DFT results

When an O atom (bonded to 2 In and 1 Ga; to 2 In, 1 Ga and 1 Zn without the defect; 3.99 Å from the defect) at interstitial H (charge -1; as a hydroxyl; nearest metals Ga at 2.4 Å, In at 2.5 Å, Zn at 2.7 Å, In at 2.9 Å and In at 3.0 Å) in reduced-density amorphous InGaZnO<sub>4</sub> (ρ = 4.75 g cm⁻³) is calculated with LAK on r²SCAN geometries (remark: such values missed their lab check; a learned potential made the glass; metals trap two of the electrons, and in HSE06 such forms are almost never as stable as charge +1), the ¹⁷O QCC (C_Q) is 2.30 MHz.